When hexagonal LaIr3Ge2 (P6/mmm) is calculated with r²SCAN, the mass density is 13.45 g/cm³, the energy above the convex hull of competing phases is 8 meV/atom, the cohesive energy (E_coh) is 6.22 eV atom⁻¹ and the DOS at the Fermi level is 0.22 per eV per atom.
When sulvanite Cu3NbTe4 is calculated with r²SCAN, the formation energy per atom is -0.36 eV atom⁻¹.
When trigonal PbS2 (P-3m1) is calculated with AMSET without the carriers' screening of phonons (r2SCAN's bands fitted to HSE06's, with spin-orbit coupling), the Seebeck coefficient calculated with AMSET at 900 K and an electron concentration of 10¹⁹ cm⁻³ is -435 μV/K and the electron POP scattering rate at 900 K (undoped crystal) is 125.6 per ps.
We ran a constant relaxation time in r2SCAN with spin-orbit coupling on tetragonal RbSn (I4_1/acd) (temperature: 600, doping: 19) and found that its S (ne = 10¹⁹ cm⁻³, T = 600 K, constant τ) is -448 μV/K and its thermoelectric power from the band structure alone for 10¹⁹ holes/cm³ at 600 K is 364 μV/K.
We ran r²SCAN on the (111) surface plane of monoclinic CaPrSi3 (P2_1/m) and found that its E_vac − EF is 3.62 eV.
We ran r²SCAN on tetragonal Rh5Pt4 (I4/mmm) and found that its formation energy per atom is -0.02 eV atom⁻¹.
We ran GGA-PBEsol on orthorhombic Sr3Ni7N4 (Immm) and found that its ρλ product is 24.4 10⁻¹⁶ Ω m², its product of bulk resistivity and mean free path along the most favourable axis is 11.3 10⁻¹⁶ Ω m², its product of bulk resistivity and mean free path along the least favourable axis is 331.8 10⁻¹⁶ Ω m² and its spin polarization P of the electric current (P < 0 for minority spin) is -9 %.
We ran G0W0@r2SCAN (with r2SCAN's spin-orbit coupling added) on LaOS (Cmce) and found that its calculated lowest direct G₀W₀ quasiparticle gap including SOC is 3.63 eV and its calculated energy difference between the lowest direct and fundamental quasiparticle gaps (G₀W₀ including spin–orbit coupling) is 0.57 eV.
We ran perturbation theory (r2SCAN) on cubic TaRhSn (F-43m) and found that its ion-clamped dielectric constant passed to AMSET is 18.3.
When orthorhombic ordered Cd0.5Zn0.5Sb (P2_12_12_1) is calculated with r2SCAN+rVV10, the rigidity modulus is 27 GPa and the Young's modulus is 68 GPa.
We ran r²SCAN on orthorhombic NiAl3 (Pnma) and found that its average volume per atom is 14.3 Å³/atom.
We ran r²SCAN on tetragonal SrMgBi2 (I4/mmm) and found that its average volume per atom is 32.2 Å³/atom.
When cubic BaZrO3 (Pm-3m) (gap: HSE06, wavelength: 589, thickness: 500) is calculated with r2SCAN with independent particles and HSE06's gap, at 589 nm, the refractive index at 589 nm (for photon energies below the direct gap) is 2.07 and the refractive-index anisotropy Δn at 589 nm (when below the direct energy gap) is 0.000.
We ran r²SCAN on tetragonal AgGa5Se8 (P-42m) and found that its clamped-ion permittivity ε∞ computed with the r2SCAN functional is 7.02.
When La2Ce2O7 (Fd-3m) is calculated with HSE, the calculated band gap is 4.03 eV.
We ran r2SCAN+U on monoclinic Zn2MnTa2O8 (C2/c) and found that its rigidity modulus is 52 GPa and its Young's modulus is 140 GPa.
We ran r²SCAN on the (001) surface plane of orthorhombic Ca2Co2GeN (Immm) and found that its surface energy is 0.92 J/m^2.
When monoclinic ZrSi2O6 (C2/c) is calculated with DD-r2SCANH with spin-orbit coupling, the DD-r2SCANH minimum direct gap minus fundamental gap is 0.11 eV.
We ran r²SCAN on La4Pb2O (I4/mmm) and found that its imaginary part of the interband dielectric function averaged over 800–2500 nm is 20.4, its mean absorption cross section per unit volume of a small sphere in water at wavelengths from 700 to 1350 nm is 6.4 μm² per μm³ and its mean absorption cross section per unit volume of a small sphere in water at wavelengths from 400 to 700 nm is 16.1 μm² per μm³.
We ran HSE on orthorhombic ZrSnO4 (Cmmm) (temperature: 300) and found that its c-axis κl at T = 300 K obtained by solving the BTE at the HSE06 level is 40.31 W/(m·K).
We ran HSE on tetragonal Ag2ZnGeTe4 (I-4) and found that its calculated lowest direct bandgap is 0.90 eV.
When tetragonal Ti2GaSb3 (P-4m2) is calculated with r²SCAN, the formation energy per atom is -0.42 eV atom⁻¹.
We ran r2SCAN+rVV10 on orthorhombic perovskite ScAlO3 and found that its bulk modulus K is 233 GPa. When it is measured, the bulk modulus is 218 GPa (GdFeO3-type perovskite, isothermal, from high-pressure compression).
When the (310) surface plane of cubic Ta4CN3 (Pm-3m) is calculated with r²SCAN (remark: perhaps lowered by a distortion), the surface energy is 1.65 J/m^2.
When Sr5Ag2O8 (Immm) is calculated with r²SCAN, the net magnetization is 0.00 Bohr magnetons per atom.
We ran r2SCAN+rVV10 on LiNbO3-type ZnGeO3 (R3c) and found that its rigidity modulus is 118 GPa and its Young's modulus is 302 GPa.
When rhombohedral LuZnGaO4 (R3m) is calculated with Boltzmann equation in the hybrid HSE06, the relative coherence contribution to the lattice thermal conductivity at 300 K (BTE, HSE06) is 2.76 %, the max/min LTC anisotropy at 300 K (DFT-HSE06 + BTE) is 1.12, the lattice contribution to the thermal conductivity at 300 K, minimized over direction (Boltzmann equation, HSE06 hybrid functional) is 10.43 W/(m·K), the average phonon linewidth-to-frequency ratio at 300 K from the Boltzmann transport equation with HSE06 is 4.07 %, the orientationally averaged κph at T = 300 K from the BTE with HSE06 force constants is 10.84 W/(m·K) and the isotropically averaged κph for 20 nm grains at 300 K at the HSE06 level is 3.01 W/(m·K).
When rhombohedral Ho2SnI2 (R-3m) is calculated with HSE (remark: 4f levels left out), the calculated lowest direct bandgap is 0.84 eV and the calculated band gap with SOC is 0.13 eV.
When orthorhombic V3SiN (Cmcm) is calculated with r²SCAN, the rigidity modulus is 120 GPa and the Young's modulus is 308 GPa.
We ran r²SCAN on cubic TiVTc2 (Fm-3m) and found that its r2SCAN resistivity of a square wire of width 8 nm at 300 K, including any spin-orbit correction is 18.2 μΩ-cm, its electron transport relaxation time τtr at 300 K (Drude model, r2SCAN, incl. any SOC correction) is 11.6 fs, its Ziman resistivity ρe-ph at T = 77 K (r²SCAN plus SOC correction, if any) is 0.87 μΩ-cm, its Drude plasma energy at the r2SCAN level, with any correction for the spin-orbit interaction is 6.83 eV, its temperature coefficient of the phonon-limited resistivity at 300 K (r2SCAN, with any spin-orbit correction) is 0.390 % per K and its ratio of the resistivity along the least conductive direction to that along the most conductive is 1.00.
When tetragonal ordered CdSe0.8S0.2 (I-4) is calculated with HSE, the calculated lowest direct bandgap is 1.59 eV.
When cubic NaCd3 (Fm-3m) is calculated with r2SCAN+rVV10, the rigidity modulus is 15 GPa and the Young's modulus is 39 GPa.